monoclinic LiO8 [C2], -1.6% biaxial strain in the (001) plane by r2SCAN meta-GGA → unit cell dimension a 7.600 angstrom, cell parameter along the b axis 5.916 angstrom, unit-cell parameter c 4.978 angstrom, calculated density 2.524 g/cm^3, lattice strain perpendicular to the (001) planes 0.398 %
trigonal ordered PtS0.6SeTe0.4 [P3m1], -2% biaxial strain in the (0001) plane by r2SCAN+D3(BJ) → unit cell dimension a 3.656 angstrom, unit-cell parameter c 27.34 angstrom, calculated density 9.030 g/cm^3, mean NN distance 2.488 angstrom, minimum first-shell distance around Pt 2.423 angstrom, maximum first-shell Pt–neighbour separation r_max 2.619 angstrom
tetragonal Pt3RhCu2Al6 [I4mm], -1% biaxial strain in the (001) plane by r2SCAN meta-GGA → unit cell dimension a 4.291 angstrom, unit-cell parameter c 17.81 angstrom, calculated density 9.893 g/cm^3, mean NN distance 2.580 angstrom, minimum first-shell distance around Rh 2.596 angstrom, maximum first-shell Rh–neighbour separation r_max 3.034 angstrom
V2Sn [I4/mmm], at 9 GPa by r2SCAN meta-GGA → unit cell dimension a 3.201 angstrom, unit-cell parameter c 8.723 angstrom, calculated density 8.197 g/cm^3, mean NN distance 2.605 angstrom, minimum first-shell distance around V 2.533 angstrom, maximum first-shell V–neighbour separation r_max 2.779 angstrom
InAu2AsS4 [P1] by DFT (PBEsol) (remark: doubtful) → unit cell dimension a 5.715 angstrom
rhombohedral ordered Mg0.25Cd0.75S0.5Se0.5 [R3m], at 6 GPa by r2SCAN meta-GGA → unit cell dimension a 4.078 angstrom, unit-cell parameter c 40.23 angstrom, calculated density 5.019 g/cm^3, mean NN distance 2.486 angstrom, minimum first-shell distance around S 2.433 angstrom, maximum first-shell S–neighbour separation r_max 2.487 angstrom
rhombohedral Ti3Nb3Au2 [R32] by r2SCAN meta-GGA → unit cell dimension a 7.261 angstrom, unit-cell parameter c 8.967 angstrom, calculated density 9.932 g/cm^3, mean NN distance 2.637 angstrom
MgCd5S2Te4 [P3m1], at 6 GPa by HSE06 hybrid DFT → unit cell dimension a 4.302 angstrom, unit-cell parameter c 21.17 angstrom, calculated density 5.681 g/cm^3, mean NN distance 2.582 angstrom, minimum first-shell distance around Cd 2.470 angstrom, maximum first-shell Cd–neighbour separation r_max 2.751 angstrom
orthorhombic Ti3TaNb2W3Al3 [Imm2], +1% biaxial strain in the (001) plane by r2SCAN meta-GGA → unit cell dimension a 4.571 angstrom, cell parameter along the b axis 13.71 angstrom, unit-cell parameter c 6.321 angstrom, calculated density 9.582 g/cm^3, mean NN distance 2.775 angstrom, minimum first-shell distance around Ta 2.775 angstrom
orthorhombic ordered Sc0.25Ga0.5Al0.25N [Amm2], +0.75% uniaxial strain along [100] by r2SCAN meta-GGA → unit cell dimension a 3.254 angstrom, cell parameter along the b axis 6.529 angstrom, unit-cell parameter c 9.030 angstrom, calculated density 4.630 g/cm^3, mean NN distance 1.937 angstrom, minimum first-shell distance around Sc 2.030 angstrom
monoclinic Hf2TiNbN4 [P2/m] by r2SCAN meta-GGA → unit cell dimension a 5.392 angstrom, cell parameter along the b axis 3.144 angstrom, unit-cell parameter c 5.466 angstrom, calculated density 10.54 g/cm^3, mean NN distance 2.205 angstrom, angle β between the conventional lattice vectors a and c 109.6 degrees
orthorhombic Pd5Zn [Cmmm] by r2SCAN meta-GGA → unit cell dimension a 3.828 angstrom, cell parameter along the b axis 11.65 angstrom, unit-cell parameter c 3.935 angstrom, calculated density 11.30 g/cm^3, mean NN distance 2.706 angstrom